NbBe3 in R-3m (compare: elements) was studied in RPBE, where its GGA-RPBE atomic volume equals 10.74 Å3/atom and its ΔEf (RPBE) equals -0.235 eV per atom.
La2NTeF in Cmme was studied in r²SCANh, where its net magnetization equals 0.00 μ_B/atom.
Cs2PoTeO6 in Fm-3m was studied in r²SCAN+rVV10, where its calculated density equals 7.60 g/cm^3 and its energy of cohesion equals 3.70 eV per atom.
SrHg(CO3)2 in R-3 was studied in HSE06, where its computed min. direct gap equals 4.51 eV.
Zr3Co3In3H2 in P-62m was studied in r2SCAN, where its V/N equals 14.8 Å3/atom.
Within r2SCAN, CsKO in P4/nmm is found to have a V/N of 24.4 Å3/atom.
Within r2SCAN, Pb2CdWO6 in Fm-3m is found to have a calculated density of 9.52 g/cm^3, a signed distance to the hull of all other phases (positive above) of 93 meV per atom and an energy of cohesion of 4.83 eV per atom.
Within PBE, MgIn3 in Pm-3m is found to have a bulk modulus K of 38 GPa.
When RbH2PO4 (I-42d) is measured, the density is 2.858 g/cm³ (298 K). Within r2SCAN, RbH2PO4 in P2/m is found to have a calculated density of 3.82 g/cm^3, a signed distance to the hull of all other phases (positive above) of 582 meV per atom and an energy of cohesion of 3.90 eV per atom.
Ta3C2 in R-3m was studied in PBE, where its computed band gap equals 0.00 eV.
BaB2C4 in Ama2 was studied in r2SCAN, where its net magnetization equals 0.00 μ_B/atom.
Within rev-vdW-DF2, ThOBr2 in P63/mmc is found to have a computed min. direct gap of 2.90 eV.
Sc(SO4)Br in P4/nmm was studied in HSE06, where its computed min. direct gap equals 5.30 eV.
Ti4CoBi2 in I4/mcm was studied in PBE, where its net magnetization equals 0.00 μ_B/atom.
Cr2RuP in I-42m was studied in PBE, where its net magnetization equals 0.00 μ_B/atom.
Cs2InGaH4 in P21/m was studied in r2SCAN, where its net magnetization equals 0.00 μ_B/atom.
Within HSE06, MnAsO4 in C2/c is found to have a computed min. direct gap of 2.74 eV.
Within DD-r²SCANH with spin-orbit coupling, hexagonal Y(OH)3 in P63/m is found to have a DD-r2SCANH minimum direct gap minus fundamental gap of 0.00 eV.
When Al0.5In0.5N (alloy, wurtzite, P63mc) is measured, the optical gap is 2.56 eV (film, sputtered on sapphire, degenerate n-type 10^20-10^21 cm-3, Burstein-Moss shifted). InAlN2 in I-42d (compare: mixture) was studied in RPBE, where its DFT-RPBE band gap energy Eg equals 1.24 eV.
LaMgBeH7 in P1 was studied in QSGW, where its computed band gap equals 5.27 eV.
CePt2SiP in P4/nmm was studied in PBE, where its net magnetization equals 0.00 μ_B/atom.
Within r2SCAN, Ba2InPaO6 in Fm-3m is found to have a calculated density of 7.39 g/cm^3 and an energy of cohesion of 6.13 eV per atom.
CuNiS4 in P21/c was studied in r²SCAN+rVV10, where its net magnetization equals 0.00 μ_B/atom.
Within PBE, Li3Mn4Co5Ge4 in P-43m is found to have a ΔEf of -0.18 eV per atom.